Simulation summary

NiRuAl3 [Cmme], 2 + 2 superlattice
functional: BEEF-vdW
energy of formation: -0.61 eV/atom

Sc6HfZr [Pm], 1 + 1 superlattice
functional: TM
remark: doubtful: it includes the strain energy of another functional's geometry
energy of formation: 0.01 eV/atom

InGaAl2Sb2As2 [P2], 1 + 1 superlattice
functional: PET-OMAD-S (machine-learned potential)
energy of formation: 0.00 eV/atom

AlGaTeSSe [Cc], 1 + 1 superlattice
functional: r²SCAN
energy of formation: -0.78 eV/atom

Cu3In [I4/mmm]
functional: PET-OMAD-S (machine-learned potential)
energy of formation: 0.02 eV/atom

Cs3Rb3TeSe5 [P31m], 2 + 2 superlattice
functional: GGA-PBEsol
energy of formation: -0.91 eV/atom

CuAl2-type AgIn2
functional: r²SCAN
energy of formation: -0.04 eV/atom

Lu6InPbC2 [P4/mmm], 2 + 2 superlattice
functional: GGA-PBEsol
energy of formation: -0.61 eV/atom

HfZrSSe3 [Pm]
functional: DFT-LDA
energy of formation: -1.44 eV/atom

Sc3Zr [P21/m]
functional: DFT-LDA
remark: doubtful: it includes the strain energy of another functional's geometry
energy of formation: 0.03 eV/atom

RbKNb2O6 [Amm2], 2 + 2 superlattice
functional: DFT-LDA
remark: doubtful: it includes the strain energy of another functional's geometry
energy of formation: -2.89 eV/atom

NbMo2 [P-3m1]
functional: SevenNet-0 (machine-learned potential)
energy of formation: -0.18 eV/atom

AgAuIn4 [P-6m2], 3 + 3 superlattice
functional: SOGGA
remark: doubtful: it includes the strain energy of another functional's geometry
energy of formation: -0.04 eV/atom

Ni2Al [I4/mcm]
functional: MACE-MPA-0 (machine-learned potential)
energy of formation: -0.22 eV/atom

TiRhCu2Ni2 [Imm2], 1 + 1 superlattice
functional: RPA@r2SCAN
energy of formation: -0.21 eV/atom

CoSi2 [I4/mcm]
functional: mBEEF
remark: doubtful: it includes the strain energy of another functional's geometry
energy of formation: -0.27 eV/atom
experiment: CoSi2 (Fm-3m): formation enthalpy = -102.9 kJ/mol

BaCaZrPbO6 [Cm], 1 + 1 superlattice
functional: SevenNet-l3i5 (machine-learned potential)
energy of formation: -2.45 eV/atom

TaNbS4 [P3m1], 4 + 4 superlattice
functional: optB88-vdW
remark: doubtful: it includes the strain energy of another functional's geometry
energy of formation: -1.28 eV/atom

HfZrGa2Sn4 [Cmmm], 1 + 1 superlattice
functional: rSCAN
remark: doubtful: it includes the strain energy of another functional's geometry
energy of formation: -0.12 eV/atom

Pd4AgAuSn2 [P4/nmm], 2 + 2 superlattice
functional: GGA-PBEsol
energy of formation: -0.41 eV/atom

Ti4MoCo3 [P4/mmm]
functional: PET-OMat-S (machine-learned potential)
energy of formation: -0.32 eV/atom

SrCaMg4In2O2 [P4/mmm], 2 + 2 superlattice
functional: MACE-MPA-0 (machine-learned potential)
energy of formation: -1.10 eV/atom

CaMgCu2 [P4/mmm]
functional: PET-OMat-S (machine-learned potential)
energy of formation: -0.07 eV/atom

TaZn3 [P-6m2]
functional: mBEEF
remark: doubtful: it includes the strain energy of another functional's geometry
energy of formation: 0.06 eV/atom

AgInSeTe [R3m]
functional: HSE
remark: doubtful: it includes the strain energy of another functional's geometry
energy of formation: -0.36 eV/atom

RhAl2Cu2 [P4/m], 1 + 1 superlattice
functional: MACE-MPA-0 (machine-learned potential)
remark: doubtful: it relaxed to a cell whose proportions differ from the given one's by over 8%
energy of formation: -0.45 eV/atom

LiSmTeSe [R-3m], 2 + 2 superlattice
functional: PET-OMat-S (machine-learned potential)
energy of formation: -1.48 eV/atom

La2ZrTiGe2 [P-4m2]
functional: r²SCAN
energy of formation: -0.71 eV/atom

Nb6GeSb [Pm-3], 1 + 1 superlattice
functional: HSE
energy of formation: -0.40 eV/atom

HgCu2SbSe4 [I-42m]
functional: HSE
remark: doubtful: it includes the strain energy of another functional's geometry
energy of formation: -0.22 eV/atom

Ta4Nb2Mo3W3 [R-3m], 1 + 1 superlattice
functional: r2SCAN+SOC
remark: doubtful: it includes the strain energy of another functional's geometry
energy of formation: 0.03 eV/atom

Cr6CoRh [P-4m2], 2 + 2 superlattice
functional: MS0
remark: doubtful: the cell isn't fully relaxed
energy of formation: 0.23 eV/atom